First-principles data

DFT-HSE06 predicts that Ba on Rb's site in Rb2(OH)Br (space group P21/m) (site 2e at 0.22 0.25 0.96) has a donor level (+1/0) above E_v of 4.87 eV and a donor level (+1/0) below E_c of 0.18 eV.

r²SCAN with HSE06 band edges predicts that antisite S on the Ga sublattice (SGa) in chalcopyrite GaAgS₂ (space group I4̄2d, #122) has a zero-phonon line (ZPL) for electron capture at q = 0 of 1.13 eV, a relaxation energy for electron capture in charge state 0 of 0.23 eV, an average vibrational quantum for electron capture by a centre of charge 0 of 29 meV, a classical activation energy for non-radiative electron capture by a centre of charge 0 of 0.91 eV, a PL peak position for radiative electron capture by the 0 charge state of 0.91 eV and a full width at half maximum of the emission band at 300 K for electron capture at charge 0 of 0.27 eV.

r²SCAN with HSE06 band edges gives antisite vanadium on the Zn sublattice in VZn₂N₃ (space group Cmc2₁, #36) (remark: further charges may be stable) a number of unpaired electrons in the +3 charge state of 0.00, a number of unpaired electrons in the +2 charge state of 1 and a number of unpaired electrons in the +1 charge state of 2.

r²SCAN+U predicts that 2H-NiBaO₃(112̄0) (space group P6₃/mmc, #194) (terminated by O over BaNiO) has a surface energy per unit area of 1.0 J/m².

r²SCAN with HSE06 band edges predicts that an As-for-S substitution (AsS) in Li₄P₂S₆ (space group P3̄m1, #164) (crystallographic site 6i, (x, y, z) = (0.23, 0.77, 0.24)) has a number of unpaired electrons in the +3 charge state of 0.00, a number of unpaired electrons in the +2 charge state of 1, a number of unpaired electrons in the +1 charge state of 0.00, a number of unpaired electrons in the 0 charge state of 1 and a number of unpaired electrons in the -1 charge state of 0.00.

DFT-r2SCAN gives GaCoCe(100) (space group C2/m, #12) (terminated by Ga over Ce) a workfunction of 3.3 eV.

DFT-HSE06 predicts that syngenite K₂Ca(SO₄)₂·H₂O(001) (terminated by O over O and S, from the bulk band edges) has an E_vac − E_CBM of 0.6 eV.

r²SCAN with HSE06 band edges predicts that a Be-for-B substitution (BeB) in YBS₃O₁₂ (space group C2/c, #15) (remark: further charges may be stable) has a number of unpaired electrons in the 0 charge state of 1 and a number of unpaired electrons in the -1 charge state of 0.00.

r²SCAN+rVV10 with HSE06 band edges predicts that a S monovacancy (VS) in Sb₄Se₃S₃ (space group Pmc2₁, #26) (Wyckoff position 2b at (0.5, 0.45, 0.27)) (remark: further charges may be stable) has a transition level (+2/0) above E_v of 1.02 eV and a transition level (+2/0) below E_c of 0.48 eV.

DFT-r2SCAN predicts that a random alloy of V0.25Ta0.75B2 (space group P6/mmm) has a volume of 9 Å³ per atom.

DFT-HSE06 predicts that interstitial Ga diffusion in bulk 2H-WS₂ (space group P6₃/mmc, #194) (+1 charge state) (remark: r2SCAN's barrier changed by -0.15 eV from the smaller supercell to the larger, so it may not be converged in the cell's size) has a migration energy for two-dimensional diffusion in the (0 0 1) plane of 1.44 eV.

DFT-r2SCAN gives a random alloy of In0.933Y0.067N (space group P63mc) a volume of 16 Å³ per atom.

r²SCAN+rVV10 with HSE06 band edges gives a Li-for-Mg substitution (LiMg) in AlMgYSe₄ (space group Imma, #74) (remark: further charges may be stable) an acceptor level (0/−1) above E_v of 0.41 eV and an acceptor level (0/−1) below E_c of 0.99 eV.

r²SCAN+rVV10 gives HgLiAsCl₆ (space group C2, #5) an exfoliation energy (E_exf) of 21.9 meV/Å², an exfoliation energy per atom of 91 meV atom⁻¹ and an interlayer binding energy without relaxation of the isolated layer of 32.7 meV/Å².

DFT-HSE06 gives the In-N pair (InSi–NSi) in Si (remark: at or just beyond a band edge in HSE06) an acceptor level (0/−1) above E_v of 1.24 eV and an acceptor level (0/−1) below E_c of -0.10 eV.

r²SCAN+rVV10 predicts that Ba₆TeSe₂S₃(112̄) (space group C2/m, #12) (terminated by Ba over Ba₄TeSe₂S₃, from the bulk band edges) has an ionization energy of 4.4 eV.

DFT-r2SCAN gives Fe₃O₄(101) (space group Imma, #74) (terminated by Fe over Fe and 4 O and, on the other side, terminated by Fe over 4 O) a mean specific surface energy of 1.36 J/m² and an average tensile surface stress (τ_11 + τ_22)/2 of -2.3 N/m.

r²SCAN+rVV10 with HSE06 band edges predicts that a P-for-S substitution (PS) in HfS₂ (space group P6₃/mmc, #194) has a number of unpaired electrons in the +1 charge state of 0.00, a number of unpaired electrons in the 0 charge state of 1 and a number of unpaired electrons in the -1 charge state of 0.00.

DFT-HSE06 gives W₂O₁₃P₃(011̄) (space group P1̄, #2) (terminated by O over O (out of 3 O), WOP, O, 2 O (out of 3 O) and O, from the bulk band edges) an E_vac − E_CBM of 7.1 eV.

DFT-HSE06 predicts that MgP₂(100) (space group P4₃2₁2, #96) (terminated by P over P and Mg, from the bulk band edges) has an ionization energy of 5.4 eV.

r²SCAN+rVV10 with HSE06 band edges gives Al vacancy in InAl2As3 (space group Cc) (site 4a at 0.0 0.25 0.5) (remark: further charges may be stable) a full width at half maximum of the emission band at 300 K for electron capture at charge -2 of 0.20 eV.

r²SCAN with HSE06 band edges gives a B monovacancy (VB) in nordenskiöldine (CaSnB₂O₆) (remark: further charges may be stable) a triple donor level (+3/+2) above E_v of 0.03 eV, a triple donor level (+3/+2) below E_c of 5.86 eV, a double donor level (+2/+1) above E_v of 1.00 eV, a double donor level (+2/+1) below E_c of 4.88 eV, a transition level (+1/−1) above E_v of 2.67 eV and a transition level (+1/−1) below E_c of 3.22 eV.

r²SCAN with HSE06 band edges predicts that a Sr-for-Ag substitution (SrAg) in MgAg₂SiSe₃S (space group Cm, #8) (in the growth environment that most promotes this defect) has an E_f(q = +1, E_F = E_VBM) of 0.57 eV, an E_f(q = 0, E_F = E_VBM) of 2.43 eV and an E_f(q = -1, E_F = E_VBM) of 4.66 eV.

r²SCAN+U predicts that NiMg₆O₈(100) (space group Fm3̄m, #225) (terminated by Mg₂NiO₄ over O, from the bulk band edges) has an ionization energy of 6.3 eV.

DFT-HSE06 predicts that Zn vacancy in SrZn2(AsO4)2 (space group P21/c) (site 4e at 0.43 0.07 0.72) (remark: further charges may be stable) has a transition level (+2/0) above E_v of 1.18 eV, a transition level (+2/0) below E_c of 3.89 eV, a transition level (0/−2) above E_v of 2.06 eV and a transition level (0/−2) below E_c of 3.02 eV.

DD-RSH-CAM gives a Li-for-Zn substitution (LiZn) in 6H-ZnS (space group P6₃mc, #186) (at (0, 0, 0), Wyckoff 2a) (remark: further charges may be stable) a full width at half maximum of the emission band at 300 K for electron capture at charge 0 of 0.27 eV.

r²SCAN+U predicts that FeCuY₂O₆(113̄) (space group P2₁/c, #14) (terminated by O over 3 O) has a filled surface-state position with respect to the VB maximum of 0.32 eV, an energy of the lowest unoccupied surface state below the CBM of 0.23 eV and a mean tensile surface stress (τ_11 + τ_22)/2 of 1.5 N/m.

DFT-HSE06 gives a Cl-for-O substitution (Cl_O) in tetragonal scheelite VBiO₄ (space group I4₁/a, #88) a donor level (+1/0) above E_v of 1.88 eV and a donor level (+1/0) below E_c of 1.41 eV.

DFT-HSE06 predicts that the (110) surface of Ag2InAlTe4 (space group I-4) (ending in Te over AgIn, from the bulk band edges) has an ionization energy of 5.6 eV.

r²SCAN+rVV10 with HSE06 band edges predicts that a Te self-interstitial (Teᵢ) in GaTeCl (space group Pnnm, #58) (remark: further charges may be stable) has a transition level (+4/+3) above E_v of 0.06 eV, a transition level (+4/+3) below E_c of 2.97 eV, a triple donor level (+3/+2) above E_v of 0.26 eV, a triple donor level (+3/+2) below E_c of 2.77 eV, a double donor level (+2/+1) above E_v of 0.74 eV and a double donor level (+2/+1) below E_c of 2.29 eV.

DFT-r2SCAN gives VAg₂BaS₄(001) (space group I222, #23) (terminated by Ag over 2 S) a workfunction of 4.9 eV.

r²SCAN with HSE06 band edges predicts that antisite Si on the Zr sublattice (SiZr) in wadeite (ZrK₂Si₃O₉) (in the growth environment that most promotes this defect) has a midgap formation energy of 0.78 eV.